DFT results

crystal & case & method & remark & result \\
\hline
CCN adsorbed on Si-terminated IrSi(011) (axes b < a < c) & - & optB88-vdW//rev-vdW-DF2 & the same calculation in rev-vdW-DF2 missed its lab check & formation energy (against CH4(g), NH3(g) and H2(g)) 4.49 eV \\
adsorbed CC(CF₃)O on Rh(211) & - & rev-vdW-DF2 & this method missed its lab check & formation energy (against CH4(g), H2O(g), HF(g) and H2(g)) 4.50 eV \\
O interstitial in amorphous In-Zn-O (In:Zn = 5:1) & at a site where it rests at charge 0 as a peroxide ion, with O bonded to In at 2.24 Å, In at 2.26 Å, In at 2.48 Å, and O bonded to Zn at 1.99 Å, In at 2.16 Å, In at 2.47 Å, Fermi level at the conduction band minimum, against ½O2 & HSE06 (relaxed in HSE06) & a learned potential made the glass; not checked against measurements, and a related check on crystals missed; one site in one model; a lower form of another sort isn't counted & formation energy (charge -1) 0.47 eV \\
CHCHCHC(CH)CHC on O-precovered Ru(0001) (3.9 O/nm²) & cell cross-section 1.02 nm^2 & RPBE//rev-vdW-DF2 & the same calculation in rev-vdW-DF2 missed its lab check on clean surfaces; the layer rearranges into a higher form than its reference, and a lower one may exist & formation energy (against CH4(g) and H2(g)) 9.73 eV; change in adsorption energy from the clean surface (positive if weaker) 1.06 eV \\
W(CH2)(CH3) adsorbed on Si-terminated tetragonal WSi2(112) & - & rev-vdW-DF2 & this method missed its lab check & formation energy (against W(s), CH4(g) and H2(g)) 1.40 eV \\
CH₃C on the mixed cobalt/silicon-terminated CoSi (100) surface & - & optB88-vdW//rev-vdW-DF2 & the same calculation in rev-vdW-DF2 missed its lab check & formation energy (against CH4(g) and H2(g)) 1.80 eV \\
cyclo[CCCCHCHCH] adsorbed on Si/Ti-terminated C54-TiSi2(131) (axes a < b < c) & - & optB88-vdW//rev-vdW-DF2 & the same calculation in rev-vdW-DF2 missed its lab check & formation energy (against CH4(g) and H2(g)) 6.58 eV \\
adsorbed CH₃CCH₂ on Mo(110) & - & r²SCAN+rVV10//rev-vdW-DF2 & the same calculation in rev-vdW-DF2 missed its lab check; some starts fell apart, so it may be short-lived & formation energy (against CH4(g) and H2(g)) 1.42 eV \\
OH on the mixed nickel/silicon-terminated NiSi (111) surface & - & r²SCAN+rVV10//rev-vdW-DF2 & the same calculation in rev-vdW-DF2 missed its lab check & formation energy (against H2O(g) and H2(g)) -1.57 eV \\
CH₃CH₂CH adsorbate on Ni-terminated δ-Ni₂Si(100) (lattice axes b < a < c) & - & RPBE//rev-vdW-DF2 & the same calculation in rev-vdW-DF2 missed its lab check & formation energy (against CH4(g) and H2(g)) 3.01 eV \\
CHNH₂ on Si-terminated NiSi₂(111) & - & r²SCAN+rVV10//rev-vdW-DF2 & the same calculation in rev-vdW-DF2 missed its lab check & formation energy (against CH4(g), NH3(g) and H2(g)) 1.59 eV \\
atomic Ir adsorbed on Ir(111) precovered with 3.9 O per nm² & 1.03 nm² cell & optB88-vdW//rev-vdW-DF2 & the same calculation in rev-vdW-DF2 missed its lab check on clean surfaces & formation energy (against Ir(s)) 1.16 eV; change in adsorption energy from the clean surface (positive if weaker) -0.58 eV \\
AlH(CH3)2F adsorbed on Al/Rh-terminated RhAl(110) & - & optB88-vdW//rev-vdW-DF2 & the same calculation in rev-vdW-DF2 missed its lab check; a pose with a barely broken bond is lower; some starts fell apart, so it may be short-lived & formation energy (against Al(s), CH4(g), HF(g) and H2(g)) -2.21 eV \\
O_i in amorphous InGaZnO₄ with a low mass density of 5.24 g/cm³ & site whose q = 0 relaxed structure is a peroxide, In–O distances 2.15 and 2.43 Å to one O and 2.15 and 2.23 Å to its partner, n-type limit with E_F at the CBM, ½O₂ reservoir & HSE06 & a learned potential made the glass; not checked against measurements, and a related check on crystals missed; one site in one model; includes a lasting rearrangement of the glass & formation energy (charge -2) -1.37 eV \\
Mo((CH3)3CN)(N(CH3)2)2 adsorbed on Si-terminated Mo3Si(110) & - & optB88-vdW//rev-vdW-DF2 & the same calculation in rev-vdW-DF2 missed its lab check & formation energy (against Mo(s), CH4(g), NH3(g) and H2(g)) 4.52 eV \\
adsorbed CHCHCHCHC on Ni(111) & - & optB88-vdW//rev-vdW-DF2 & the same calculation in rev-vdW-DF2 missed its lab check & formation energy (against CH4(g) and H2(g)) 5.23 eV \\
TiHBr3 adsorbed on Al-terminated Al3Ti(110) & - & RPBE//rev-vdW-DF2 & the same calculation in rev-vdW-DF2 missed its lab check & formation energy (against Ti(s), HBr(g) and H2(g)) -4.85 eV \\
Cl on O's site in amorphous Ga-Zn oxide (Ga:Zn = 1:2) & at an O site originally bonded to Ga at 1.85 Å, Zn at 1.97 Å, Zn at 2.02 Å, Zn at 2.12 Å, Fermi level at the conduction band minimum, against ½Cl2 and ½O2 & HSE06 & a learned potential made the glass; not checked against measurements; one site in one model & formation energy (charge +1) 2.03 eV \\
hydrogen interstitial (H_i) in a-In-Ga-Zn-O with In:Ga:Zn = 3:1:2 & mean over 3 sites with 2 In around the site, Fermi level at the conduction band minimum, against ½H2 & HSE06 & a learned potential made the glass; not checked against measurements & formation energy (charge -1, counting only the hydride at -1) 0.99 eV \\
CH adsorbed on the Si-terminated CoSi₂(111) surface pre-covered by 8.1 O nm⁻² & cell cross-section 1.12 nm^2 & r²SCAN+rVV10//rev-vdW-DF2 & the same calculation in rev-vdW-DF2 missed its lab check on clean surfaces; the surface itself rearranges; the layer rearranges into a lower form than its reference; an adsorbed state may be short-lived; the layer has a lower arrangement that the search missed; the search may have missed a lower arrangement of the layer; may include a further rebuilding of the surface & formation energy (against CH4(g) and H2(g)) 1.53 eV; change in adsorption energy from the clean surface (positive if weaker) -0.37 eV \\
H_i close to the Si(001)–Si₄O₅N₂ boundary & 0.9 Å into the Si from interface 1, bonded to 1 N at charge +1, bonded to 1 Si at charge -1, Fermi level at the VBM of Si, against H2 molecules & r2SCAN & one site in one model; a lower state of another sort isn't counted; not checked against measurements & formation energy (charge 0) 1.37 eV \\
O vacancy in the vicinity of the a-InGa₃Zn₂O₈/a-HfO₂ interface & distance to interface 1 = 6.3 Å, in a-InGa₃Zn₂O₈, neighbors 2 × Ga, 1 × In, E_F − E_VBM(a-InGa₃Zn₂O₈) = 0, μ from the O₂ molecule & HISS & one site in one model; not checked against measurements & formation energy (charge +1) 2.11 eV; formation energy (charge 0) 3.80 eV \\
F interstitial in amorphous In-Zn-O (In:Zn = 1:2) & at a site where it rests at charge -1 as a fluoride ion, with F bonded to Zn at 2.19 Å, In at 2.29 Å, Zn at 2.37 Å, In at 2.50 Å, In at 2.56 Å, Fermi level at the conduction band minimum, against ½F2 & HSE06 & a learned potential made the glass; not checked against measurements; one site in one model & formation energy (charge -1) -2.86 eV \\
Mo(NH₃)F₃ on Mo/N-terminated β-Mo₂N(001) & - & RPBE//rev-vdW-DF2 & the same calculation in rev-vdW-DF2 missed its lab check & formation energy (against Mo(s), HF(g), NH3(g) and H2(g)) -3.05 eV \\
adsorbed CH₃C(CH)(CH₃)N on silicon-terminated MoSi₂(101̄1) (hexagonal polymorph) & - & RPBE//rev-vdW-DF2 & the same calculation in rev-vdW-DF2 missed its lab check & formation energy (against CH4(g), NH3(g) and H2(g)) 4.52 eV \\
N on O's site in amorphous In-Ga-Zn oxide (In:Ga:Zn = 5:1:6) & at an O site originally bonded to Ga at 1.82 Å, In at 2.15 Å, In at 2.16 Å, Fermi level at the conduction band minimum, against ½N2 and ½O2 & r2SCAN & a learned potential made the glass; not checked against measurements, and a related check on crystals missed; a single hole may be bound too weakly; one site in one model; may include the glass's own relaxation & formation energy (charge 0) 4.39 eV \\
Al(CH3CH(CH2)CH3)2Cp adsorbed on Al/Ir-terminated IrAl(110) & - & rev-vdW-DF2 & this method missed its lab check & formation energy (against Al(CH3CH(CH2)CH3)2Cp(g)) -3.28 eV; formation energy (against Al(s), CH4(g) and H2(g)) 7.61 eV \\
F on O's site in amorphous In-Zn oxide (In:Zn = 1:3) & at an O site originally bonded to Zn at 1.98 Å, Zn at 2.03 Å, Zn at 2.04 Å, In at 2.06 Å, Fermi level at the conduction band minimum, against ½F2 and ½O2 & HISS & a learned potential made the glass; not checked against measurements; one site in one model & formation energy (charge +1) -1.35 eV \\
SiHN(C(CH3)(NCH3))(CH3) adsorbed on Si-terminated MnP-type RhSi(011) (axes b < a < c) & - & RPBE//rev-vdW-DF2 & the same calculation in rev-vdW-DF2 missed its lab check & formation energy (against CH4(g), NH3(g), SiH4(g) and H2(g)) 3.91 eV \\
CHNH2 adsorbed on Si-terminated NbSi2(10-12) & - & rev-vdW-DF2 & this method missed its lab check; the surface itself rearranges & formation energy (against CH4(g), NH3(g) and H2(g)) 0.79 eV \\
CHCHCHC adsorbed on W(110) & - & rev-vdW-DF2 & this method missed its lab check & formation energy (against CH4(g) and H2(g)) 2.22 eV \\
oxygen interstitial (O_i) in a-In-Ga-Zn-O with In:Ga:Zn = 3:1:1 & at a site where it rests at charge 0 as a peroxide ion, with O bonded to Zn at 2.01 Å, Zn at 2.01 Å, Zn at 2.09 Å, and O bonded to Zn at 1.95 Å, In at 2.42 Å, Zn at 2.46 Å, Fermi level at the conduction band minimum, against ½O2 & HSE06 & a learned potential made the glass; not checked against measurements, and a related check on crystals missed; one site in one model & formation energy (charge 0) 1.06 eV; formation energy (charge -2) -0.47 eV \\